DFT results

r²SCAN predicts that tetragonal BaReOsP₂ (I4̄m2) has a formation energy of -0.7 eV per atom.